hydroxylated bixbyite In2O3(111), with 3.4 bridging OH per nm², surface O atom (bonded to 2 In, and to Si of the adsorbate; level with the adsorbate-free surface's top heavy atom) beside the adsorbed product of the step O-H* + SiH(NMe2)3 → O-SiH(NMe2)2* + HNMe2, coverage 0.56 per nm² by r2SCAN+rVV10 (remark: the product may have lower forms) → minimum O–In bond length 2.29 Å, longest O–In bond 2.40 Å, O–Si(ads) bond length 1.60 Å